DFT results

We ran DD-PBE0 on HSE06 geometries on the La_Al-La_Al associate in α-aluminium oxide (R-3c, #167) (charge -1, spin 1/2, about C1 symmetry, nucleus: La with 10 O at 2.18 to 3.04 Å, part of the defect and with the most spin) and found that its N↑ − N↓ in the atom's Voronoi cell is 0.301 electrons.
When an In atom (bonded to 5 O; 2.79 Å from the defect) at an O vacancy (charge +2; the missing O was bonded to 3 In; nearest metals In at 2.3 Å, In at 2.7 Å, In at 2.8 Å, Zn at 2.9 Å and Zn at 3.0 Å) in amorphous In-Zn mixed oxide with a molar In-to-Zn ratio of 2:1 is calculated with r²SCAN (remark: such values missed their lab check, which had only other elements; a learned potential made the glass; includes a lasting rearrangement of the glass), the ¹¹⁵In NQCC (C_Q) is 221 MHz and the quadrupolar asymmetry parameter ηQ is 0.88.
We ran HSE06 (relaxed in HSE06) on interstitial H in a-InGaZnO4 cooled at a rate of 3 K ps⁻¹ (168-atom sample no. 1, Fermi level at the conduction band minimum, against ½H2) (remark: a learned potential made the glass; the activation energy is too high, to judge by measurements; corrected for the glass's own relaxation) and found that its E_form,min + E_mig (long-range), charge +1 is 0.35 eV.
We ran transition-state theory with Eckart tunneling on PW6B95-D3(BJ)//ωB97X-D3(BJ) on the gas-phase formation of Al(CH3)(OOH)Cl and CH4 from Al(CH3)2Cl and H2O2 by protonolysis (remark: the same calculation in ωB97M-V missed its lab check on rates) and found that its log10 k at 100 °C (high-pressure limit, k in cm³ molecule⁻¹ s⁻¹) is -14.7, its log10 k at 200 °C (high-pressure limit, k in cm³ molecule⁻¹ s⁻¹) is -14.6, its log10 k at 300 °C (high-pressure limit, k in cm³ molecule⁻¹ s⁻¹) is -14.5 and its log10 k at 400 °C (high-pressure limit, k in cm³ molecule⁻¹ s⁻¹) is -14.4.
When a Hf atom (bonded to 6 O at 2.06 to 2.30 Å; 2.1 Å from the defect's centre; 4.0 Å into the orthorhombic Hf0.5Zr0.5O2 from the interface) at an O vacancy (charge -2; 4.5 Å into the orthorhombic Hf0.5Zr0.5O2 from the interface) in a stack of orthorhombic Hf0.5Zr0.5O2(100)/amorphous SiO2 stack is calculated with HSE06 ΔSCF (remark: atoms' shifts narrowly missed their lab check; one small model of the interface; the alloy is an ordered stand-in; the frozen core made Hf's shifts 21% too large in test molecules), the hafnium 4f binding-energy shift relative to the mean line inside defect-free orthorhombic Hf0.5Zr0.5O2 is -1.10 eV.
When HfO2 in its antipolar Pbca polymorph with 12.5% of the cation sites occupied by Y, 3.12% O vacancies for compensation and a layered dopant arrangement filling adjacent cation planes in turn normal to the polar phase's b direction (stress-free, Hf28Y4O62 cell) is calculated with r²SCAN+rVV10, the short lattice constant of the pseudocubic cell is 5.061 Å, the bpc (apc ≤ bpc ≤ cpc) is 5.104 Å and the length of the longest pseudocubic cell edge is 5.222 Å.
When Ga on P's site in zinc-blende InP (F-43m) (charge 0, spin 1, about C3v symmetry, nucleus: In with 3 P at 2.54 to 2.57 Å and 1 Ga at 2.69 Å, 2.69 Å from the atom with the most spin, mean of 3 alike) is calculated with DD-PBE0 on HSE06 geometries (remark: the ground state is unsure; the isotropic part lacks core polarization), the ¹¹⁵In isotropic hyperfine constant is 266 MHz and the axial hyperfine parameter b for indium-115 (with A∥ = a + 2b) is 42.9 MHz.
When Sc in place of one Cu atom 1.2 Å below the Cu(110) surface is calculated with RPBE on rescaled rev-vdW-DF2 geometries (remark: the same calculation in rev-vdW-DF2 missed its lab check on pure metals), the substitution energy E_sub (Sc on the Cu site, elemental solid reference states) is -0.37 eV and the E_seg (vs. equivalent site 3.7 Å deep, negative when this site is preferred) is -0.25 eV.
When the V_O-V_Zr associate in zircon (ZrSiO4) (charge 0) is calculated with r²SCAN (remark: such values missed their lab check, which had only other elements), the defect-induced change in the 3d binding energy of one zirconium atom 3.0 Å from the center of the defect (initial-state model, relative to the perfect crystal) is -0.09 eV, the defect-induced change in the 3d binding energy of one zirconium atom 3.6 Å from the center of the defect (initial-state model, relative to the perfect crystal) is -0.73 eV and the defect-induced change in the 3d binding energy of one zirconium atom 3.7 Å from the center of the defect (initial-state model, relative to the perfect crystal) is -0.40 eV.
We ran HSE06 on r²SCAN geometries on an In atom (neighbours O at 2.08, 2.08, 2.09 and 2.41 Å; H at 1.71 Å; nearest metal Zn at 2.84 Å; 1.71 Å from the defect) at an O vacancy with one H 3.3 Å away (charge -1; as H on metal; the missing O was bonded to 2 In and 2 Zn; the metals nearest to the vacant site are In at 1.6 Å, Zn at 1.8 Å, Zn at 2.0 Å, Zn at 2.3 Å and Zn at 3.6 Å) in amorphous oxide with a metal composition of In:Ga:Zn = 5:1:6 (remark: such values missed their lab check, which had only other elements; a learned potential made the glass; it may ionize in a larger cell; metals trap two of the electrons, and in HSE06 such forms are almost never as stable as charge +1; the sign means little, as η is near 1) and found that its ¹¹⁵In NQCC (C_Q) is -255 MHz and its quadrupolar asymmetry parameter ηQ is 0.94.
When the reaction CH3C(C)NC(CH2)NC(CH2)CH2* → CH3C(C)NCCH2* + CH2C(CH2)N* on Al/Cu-terminated η2-CuAl(001) (axes b < c < a) is calculated with harmonic transition-state theory on rev-vdW-DF2 (remark: this method missed its lab check on barriers), the base-10 logarithm of the forward reaction rate constant in s⁻¹ at 200 °C is 1.6, the base-10 logarithm of the forward reaction rate constant in s⁻¹ at 300 °C is 3.8, the base-10 logarithm of the forward reaction rate constant in s⁻¹ at 400 °C is 5.3 and the log10 kb (s⁻¹ per site, unit coverages) at 300 °C is -1.8.
We ran HSE06 on aluminum-site vanadium in zinc-blende aluminium arsenide (F-43m, #216) (net spin 2 μB at charge 0 and 3 μB at charge -1) and found that its acceptor ionization energy (0/-) is 1.65 eV and its (0/-) level's depth below the conduction band minimum is 0.43 eV.
We ran ωB97M-V/SMD//B3LYP-D4 with no outer waters on the water-solvated [Co(C3H2O4)(OH)(H2O)3] complex (octahedral, singlet, ligand bound by 2 carboxyl O; ligand, in any protonation state: malonate) and found that its highest occupied orbital eigenvalue εH is -10.070 eV, its LUMO level (possibly a diffuse orbital) is 0.084 eV, its solvation free energy (continuum model) is -237.8 kJ/mol and its dipole moment μ is 19.35 D.
We ran r²SCAN on a Si dangling bond (backed by three Si, a model of the Pb1 centre) near the interface of SiO2/Si(001) interface (model 2) (1.1 Å into the Si from interface 2, total charge +1, reaction: Si-H → H in one of that atom's back bonds) (remark: one path at one site in one model; the same calculation in HSE06 missed its lab check) and found that its reverse energy barrier is 0.38 eV.
We ran r²SCAN+rVV10 with HSE06 band edges + a hydrogenic model with r²SCAN's band mass on the point defect Li_i in rhombohedral Bi3SbTe6 (R-3m, #166) (an ordered alloy) (remark: a lower state may be missing; spin-orbit coupling matters here, and is left out; this method missed its lab check) and found that its (+/0) level relative to the valence band maximum is 0.70 eV and its donor ionization energy (+/0) is 0.00 eV.
When the AlF2I* → AlF2* + I* step on Al-terminated D0₂₃-ZrAl3(110) is calculated with RPBE//rev-vdW-DF2, the energy barrier for the surface reaction from the adsorbed initial state is 0.06 eV and the apparent activation energy relative to the gas-phase reactant is -1.66 eV.